Formula  Theory  Mass density (ρ) [g/cm^3]
glassy Te87Sb13  r2SCAN+rVV10  5.696